Computed values

## PtNiGeSi(010) surface (Pmc2$_1$, orthorhombic), 17.7 Å slab
DFT-PBE results
remark: doubtful: it includes the strain energy of another functional's geometry
E$_{surf}$: 1.69 J/m2